Computed values

With r2SCAN + transition-state theory with r2SCAN vibrations, we obtain for tetragonal Al3Os2 in I4/mmm (off-stoichiometric, +0.2 at.% Al) (remark: this method missed its lab check on diffusion in compounds; uses lower magnetic states in which it wasn't relaxed; a lower path may exist) an E_a of Os net-transport diffusivity (not tracer) at 300 °C, ⊥ c of 3.03 eV, a common logarithm of the basal-plane net-transport diffusivity (not the tracer value) of osmium in cm²/s at 100 °C of -47.0, a common logarithm of the basal-plane net-transport diffusivity (not the tracer value) of osmium in cm²/s at 300 °C of -32.8, a common logarithm of the basal-plane net-transport diffusivity (not the tracer value) of osmium in cm²/s at 400 °C of -28.8, a basal-plane Arrhenius prefactor of the net-transport diffusivity of Os, not tracer of 7e-07 cm²/s and a ΔV* for Os diffusion ⊥ c (net transport, not tracer) of 0.75 atomic volumes.
With r2SCAN+rVV10, we obtain for the reaction Si-O + H2 → Si-H + H-O of one molecule with one Si-O bond in borophosphosilicate glass with three B and two P to 14 Si (modelled as Si28B6P4O75) (at one 1.6 Å bond picked for a low transition state, with the attacked Si bonded to 4 O, and the leaving O to 2 Si at an angle of 149° to the bond, in the product) (remark: the glass is a bond-switching model) a q_Bader(attacked Si) of 3.10 e, a Bader charge on the leaving O atom of -1.52 e, a QTAIM charge of the molecule's attacking H atom of -0.63 e and a Bader charge on the transferred H atom of 0.71 e.